r²SCAN ΔSCF on r²SCAN+rVV10 geometries predicts that a C atom (in C2H6N; bonded to 3 H and N; C-N 1.47 Å) of the adsorbed product of the step Hf(NMe2)4 → Hf(NMe2)3* + NMe2* on clean AlN(10-10) (surface coverage 1.08 nm⁻²) (remark: not checked against measurements; the product may have lower forms) has a C 1s CLS referenced to C bonded to 3 H and N in free Hf(NMe2)4, average of 8 like atoms of -0.95 eV, an initial state contribution to the C 1s XPS shift relative to C bonded to 3 H and N in Hf(NMe2)4 vapour, mean of 8 such atoms of 0.27 eV and a final-state part of the C 1s binding-energy shift vs. the mean of 8 C atoms bonded to 3 H and N in gas-phase Hf(NMe2)4 of -1.22 eV.
RPBE//rev-vdW-DF2 gives the reaction Co(acac)3* → Co(CH3C(O)CHC(CH2)O)(acac)2* + H* on Si-terminated CoSi2(111) precovered with 4.0 I per nm² (1.49 nm² cell, acac: acetylacetonate) (remark: it binds differently on the clean surface) a transition-state energy relative to that on the clean surface, both referenced to the gas phase of -0.02 eV.
r²SCAN+rVV10 gives the reaction Si-O + H2 → Si-H + H-O of one molecule with one Si-O bond in densified glassy SiO₂ (one site picked for a low TS, d(Si–O) = 1.65 Å, CN(attacked Si) = 4 O, CN(leaving O) = 2 Si, θ(Si–O–Si) = 124°, pre-reactive complex) (remark: the glass is a bond-switching model) a r(Si_attacked–O_leaving) of 1.66 Å, an interatomic distance from the attacked Si center to the attacking H of the reacting molecule of 2.81 Å, a d(H_attacking–H_transferred) of 0.74 Å and a leaving O–transferred H separation of 2.28 Å.
RPBE//rev-vdW-DF2 predicts that CH₃OH on Ru(0001) with 1.3 cod nm⁻² preadsorbed (1.59 nm² cell, cod: 1,5-cyclooctadiene) (remark: the same calculation in rev-vdW-DF2 missed its lab check on clean surfaces) has an adsorbate binding energy (negative = attractive) of 0.03 eV.
RPBE//r²SCAN+rVV10 predicts that the etch step (*N)2(*NH)Si(OH) + HF(g) + NH3(g) → (*N)(*NH)SiF(OH) + *NH + NH3(g) (HF breaking the Si-N back bond (to *N), with NH3 as the proton's relay) on β-Si₃N₄(0001) surface with 6.0 OH groups and 6.0 NH groups per nm² (cell area 1.50 nm²) (remark: r2SCAN+rVV10 missed its lab check on barriers; a higher saddle may lie on the way; the saddle covers only a later part of the step; the saddle covers only part of the step; the surface is metastable, as it has a lower form) has an activation energy of the reverse reaction starting from the adsorbed products of 0.25 eV.
r²SCAN+rVV10//rev-vdW-DF2 gives Al(C2H5)3 adsorbed on Al/Ni-terminated NiAl(110) precovered with 3.0 (EtCp) per nm² (1.64 nm² cell) (remark: the same calculation in rev-vdW-DF2 missed its lab check on clean surfaces; it may split as it lands) an adsorbate binding energy (negative = attractive) of -1.13 eV.
r²SCAN predicts that a Ga atom (bonded to 4 O; 3.73 Å from the defect) at an O vacancy with one H 3.6 Å away (charge -1; as H on metal; the missing O was bonded to 2 Ga and 1 Zn; the metals nearest to the vacant site are Ga at 1.5 Å, Ga at 1.6 Å, Zn at 2.1 Å, Ga at 3.2 Å and Ga at 3.2 Å) in amorphous Ga-Zn oxide (Ga:Zn = 2:1) (remark: such values missed their lab check; a learned potential made the glass; metals trap two of the electrons; includes a lasting rearrangement of the glass) has a ⁷¹Ga C_Q of -14.6 MHz and an electric field gradient asymmetry parameter of 0.89.
optB88-vdW//rev-vdW-DF2 predicts that the reaction Rh(MeCp)(chd)* + H* → Rh(chd)* + MeCpH* on Rh(211) precovered with 11.2 H per nm² (1.78 nm² cell, MeCpH: 1-methylcyclopentadiene, chd: 1,3-cyclohexadiene) (remark: the same calculation in rev-vdW-DF2 missed its lab check on clean surfaces' barriers; the clean surface's value is doubtful; the barrier may be too low, as DFT didn't follow the whole path; only an estimate, as no saddle converged; the clean surface's cell may differ in width) has a transition-state energy relative to that on the clean surface, both referenced to the gas phase of 1.06 eV.
r²SCAN gives a defect pair of a B antisite on the N site and an O-for-N substitution in h-BN (at the measured lattice, charge -1, atom: N with 3 B at 1.42 to 1.53 Å, 2.8 Å from the defect) a net Bader charge on N in the ground state of -2.21 e and a shift in the QTAIM atomic charge of N from its value in the defect-free crystal of 0.01 e.
optB88-vdW on rev-vdW-DF2 geometries predicts that an ordered monolayer of the phosphonic acid C11H25O4P (R-PO(OH)2 → RPO3H* + H*, R = 11-hydroxyundecyl, H* on a surface anion) on bare wurtzite ZnO(10-10) (3.98 molecules per nm², 2 per cell) (remark: not checked against measurements; a proton has passed between the heads, so the equation gives their average form) has an energy change per molecule on reaction of the gas with the uncoated surface (negative if energy is released) of -4.32 eV.
rev-vdW-DF2 on r²SCAN+rVV10 geometries gives the reaction As-As + HF → As-F + H-As of one molecule with one As-As bond in a-As₂Se₃ (one 2.57 Å As–As bond picked for a low transition state, attacked As bonded to 2 Se and 1 As, leaving As bonded to 2 Se and 1 As at 93° and 104° to the bond) (remark: the same calculation in r2SCAN+rVV10 missed its lab check on reaction energies; a learned potential made the glass) a ΔrE relative to the infinitely separated molecule and glass, negative if exoergic of 0.15 eV.
LAK on r²SCAN geometries gives an H atom (neighbours Zn at 1.65 Å (which has 4 O), Zn at 1.82 Å (4 O); nearest O at 2.68 and 2.72 Å) at interstitial H (charge -1; as H on metal; nearest metals Zn at 1.7 Å, Zn at 1.8 Å, Ga at 3.0 Å, Ga at 3.1 Å and Ga at 3.1 Å) in gallium zinc oxide (amorphous, 1 Ga per 1 Zn) (remark: such values missed their lab check, which had only other elements; a learned potential made the glass; usually not the lowest form at this charge) a ²H quadrupole coupling constant C_Q of 0.068 MHz and an electric field gradient asymmetry parameter of 0.10.
HSE06 ΔSCF gives an O atom (bonded to 1 H at 0.96 Å, 1 Si at 1.80 Å and 1 Zr at 2.25 Å; bonded to the added H; 0.8 Å into the amorphous SiO2 from the interface) at interstitial H (charge +1; 1.0 Å into the amorphous SiO2 from the interface) in a stack of amorphous SiO₂ with an orthorhombic Hf₀.₅Zr₀.₅O₂(100) overlayer (remark: atoms' shifts narrowly missed their lab check; one small model of the interface; the alloy is an ordered stand-in; includes this model's interface dipole) an O 1s core-level shift vs. the average line in pristine orthorhombic Hf₀.₅Zr₀.₅O₂ of 1.76 eV.
r²SCAN+rVV10 gives an antiparallel bilayer of CdI₂-type ZnBr₂ sliding from AbC AcB to AbC BaC stacking (sites labeled bottom to top, uppercase for anions and lowercase for cations) (remark: not checked against measurements; rough, as the fitted sliding curve is poor) a shear DW energy (FK model) of 0.396 eV/nm, a tensile domain wall energy (Frenkel-Kontorova model) of 0.714 eV/nm and a tensile domain wall width (Frenkel-Kontorova model) of 5.87 nm.
HSE06-D3(BJ)//r²SCAN+rVV10 gives the reaction O-H* + O-SiH2(NEt2)* → (O)2SiH2* + HNEt2 (later ligand exchange; following O-H* + SiH2(NEt2)2 → O-SiH2(NEt2)* + HNEt2; the grafted Si is bonded to one O of the surface) on hydroxylated HfO₂(001) of the monoclinic phase, with 7.6 bridging OH groups per nm² (cell area 1.06 nm²) a theoretical HOMO–LUMO gap of the thin slab before reaction (including surface states) of 4.78 eV, a slab HOMO energy vs. vacuum before reaction of -6.33 eV, a slab LUMO energy relative to vacuum before the reaction step of -1.55 eV, a theoretical final-state band gap Eg of the thin slab (with surface states, without any gas-phase product) of 5.43 eV, a highest occupied level of the slab relative to the vacuum level after the reaction and removal of any gaseous product of -7.45 eV and an E_LUMO − E_vac of the slab after reaction, with any gaseous byproduct removed of -2.02 eV.
HSE gives a Ga vacancy near the interface of pseudomorphic Al0.25Ga0.75N on GaN(0001) (3.5 Å into the Al0.25Ga0.75N from interface 2, the N face, (000-1), of GaN against Al0.25Ga0.75N, at a site bonded to 4 N) (remark: one site in one model) a net magnetic moment (spin only) in charge state -3 of 0.00 μ_B and a shortest distance between N atoms on opposite sides of the vacancy, charge state -3 of 3.53 Å.
r²SCAN gives a defect pair of the C self-interstitial and the H interstitial in 4H-SiC (No. 186) (total magnetization (μB): 0 for q = +1, 1 for q = 0) (remark: such energies were too low in their lab check) a vertical transition energy for radiative electron capture, initial charge state +1 of 1.21 eV, an optical ionization energy (vertical) for electron detrapping from charge 0 of 2.06 eV, an Eem^vert (h⁺ capture, initial q = 0) of 0.55 eV and a Franck-Condon photoionization energy for hole release from charge +1 of 1.39 eV.
DD-PBE0 on HSE06 geometries predicts that a Co-for-Si substitution in zinc-blende SiGe (an ordered alloy, charge 0, spin 1/2, about C3v symmetry, nucleus: Ge with 4 Si at 2.39 to 2.40 Å, 6.05 Å from the atom with the most spin, mean of 3 alike) (remark: may be spin-contaminated; the isotropic part lacks core polarization) has a ⁷³Ge isotropic HF parameter a of -6.19 MHz and a b(⁷³Ge) (hyperfine tensor with A∥ = a + 2b) of -0.90 MHz.
r²SCAN gives a defect pair of the H interstitial and the H interstitial in hexagonal La₂O₃ (charge 0, C2h symmetry, atom: one of the defect's two H, with 1 H and 3 La as neighbours) an on-site IFC along the stiffest principal axis (rest of the lattice fixed) of 33.7 eV/Å², an on-site force constant along the intermediate principal axis (all other atoms fixed) of 1.67 eV/Å², a minimum principal value of the onsite force-constant tensor Φii (all other atoms clamped) of 1.51 eV/Å² and a H − D isotopic difference in harmonic zero-point vibrational energy (ZPVE) of 64 meV.
HSE06 on r²SCAN geometries predicts that an O atom (bonded to 3 In and 1 Ga at 1.98 to 2.22 Å) in amorphous In-Ga oxide (In:Ga = 3:1) (defect-free, quenched sample 8) (remark: such values missed their lab check; a learned potential made the glass) has a ¹⁷O quadrupole coupling C_Q (eQV_zz/h) of 2.86 MHz.
PBE0-D3(BJ)//ωB97X-D3(BJ) gives the reactant complex of the gas-phase insertion W(CH3)6 + SiH2 → W(SiH2CH3)(CH3)5 (singlet) (remark: not checked against measurements) a H_rel (298 K, separated reactants as zero) of -48.2 kJ mol⁻¹.
HSE predicts that a defect pair of a Ca-for-Al substitution and an Y-for-Al substitution in α-Al₂O₃ (No. 167) (charge 0, spin 1/2, about C1 symmetry, nucleus: O with 4 Al at 1.85 to 1.99 Å, 2.54 Å from the atom with the most spin) has an isotropic ¹⁷O hyperfine constant A_iso of -7.20 MHz, a uniaxial hyperfine constant b of the oxygen-17 nucleus (A∥ = a + 2b) of -9.02 MHz, a ¹⁷O NQCC of 1.84 MHz, an asymmetry parameter η of 0.71, a site spin magnetisation (Voronoi-cell integration) of 0.049 electrons and an atomic s spin population ρs (PAW sphere) of 0.001 electrons.
HISS predicts that an O vacancy with added H near the interface of monoclinic HfO2(001) on amorphous SiO2 (5.9 Å into the monoclinic HfO2 from interface 1) (remark: one site in one model; the passivant doesn't stay bonded at the defect; its depth differs with its charge; the same calculation in HSE06 missed its lab check) has an E(+3/+1) − Ev, m-HfO₂ of 2.79 eV.
HSE gives a defect pair of a Cd-for-Ga substitution and a vacancy on the N sublattice in wurtzite GaN (No. 186) (charge +1, spin 1/2, about Cs symmetry, nucleus: Ga with 4 N at 1.93 to 1.99 Å, 5.16 Å from the atom with the most spin) (remark: this charge is never the stable one) a ⁶⁹Ga quadrupole coupling constant of 14.2 MHz, an asymmetry parameter η of 0.56, a site spin magnetisation (Voronoi-cell integration) of 0.004 electrons, an atomic s spin population ρs (PAW sphere) of 0.001 electrons, a spin-up minus spin-down p occupation in the atom's PAW sphere of 0.002 electrons and an atomic d spin population ρd (PAW sphere) of 0.001 electrons.
GGA-PBEsol gives the polar orthorhombic Pca2_1 phase of HfO₂ with 12.5% of its cations replaced by La plane by plane in adjacent planes normal to its a axis and 3.12% of its O sites vacant for charge compensation (no applied stress or strain, modeled with a Hf₂₈La₄O₆₂ cell) (remark: not checked against measurements) a unit-cell dimension a of 5.275 Å, a b-axis lattice constant of 5.106 Å and a c-axis length of 5.111 Å.
r²SCAN+rVV10 predicts that the band of the symmetric Ru-C stretch of CH bonded to two C and Ru (one mode per cell) at the reacting site after the step RuCp2 → Ru(C5H5)* + C5H5* on bare aluminum (111) substrate (1.1 nm² surface cell) (remark: the product may have lower forms) has a ⟨d⟩ of the stretching bonds of 2.260 Å and an axial component of the bond's Cartesian interatomic force constant of 4.2 eV/Å².
HSE06-D3(BJ)//r²SCAN+rVV10 gives the reaction AlMe3 → AlMe2* + Me* (dissociative adsorption) on bare Cu2O(111) (1.24 nm² cell) (remark: r2SCAN+rVV10 missed its lab check on barriers; the reference surface relaxed to a lower form; the saddle covers only part of the step) an E_act (adsorbed reactants → TS) of 0.25 eV, a TS energy relative to isolated reactants of -2.43 eV and a barrier ΔE‡ to the back reaction of 0.66 eV.
ωB97M-V/SMD//B3LYP-D4 predicts that the intermediate in the aqueous cleavage of the Si-N bond of Si(OPO(OH)2)(OH)2-NHSiH3 (a cluster model of nitride in phosphoric acid) by H2PO4⁻ (3 further explicit waters, etchant at 1 mol/L, associative path; at this point: adduct) has a Si–N(leaving group) Wiberg bond index of 0.40, a q_IAO(central Si) of 1.86 e and an IAO-derived partial atomic charge on the N being displaced of -0.93 e.
RPBE at r²SCAN's lattice gives a defect pair of a Te-for-As substitution and the H interstitial in zinc-blende GaAs (charge 0, C3v symmetry, local vibrational mode: the 2nd highest of 2, a bend or wag of H across its bond to Ga, 2-fold degenerate) an ω_harm (64-site cell, 1 k-point) of 735 cm⁻¹.
r²SCAN ΔSCF on r²SCAN+rVV10 geometries predicts that a surface In atom (bonded to 5 O, and to O of the adsorbate; 1.2 Å below the adsorbate-free surface's top heavy atom) beside the adsorbed product of the step O-Sn(OMe)3* + H2O → O-Sn(OH)(OMe)2* + MeOH (earlier: Sn(OMe)4 monomer binds at O-H and loses OMe as MeOH) on amorphous InGaZnO4 with 6.9 OH per nm² (coverage 0.86 per nm²) (remark: its lab check passed, but had no case like this; one small patch, and a learned potential made the glass; the surface is metastable, as it has a lower form; the product may have lower forms) has an In 3d5/2 binding energy shift relative to the substrate peak of 0.53 eV, an In 3d5/2 initial-state shift vs. the substrate line of 0.25 eV and a final-state relaxation term in BE(In 3d5/2) − BE(substrate In 3d5/2) of 0.28 eV.
DFT-LDA predicts that a bilayer of GaSe-type GaInS2 (S-Ga-In-S from the bottom) on PtSe2 in AbC AbbA stacking (sites lettered from the bottom, anions in capitals, strained to a common lattice) (remark: not checked against measurements) has a valence band edge referenced to the upper vacuum level of -5.805 eV and a CB edge position vs. top vacuum level of -4.659 eV.
r²SCAN gives N on O's site near the interface of SiO2 on Si(001) (a-SiO₂ side, 1.3 Å from interface 2, site with 2 Si nearest neighbors) (remark: one site in one model; shallow levels aren't counted; includes a wider rearrangement of the stack) a defect charge stable across the Si bandgap of -1 e.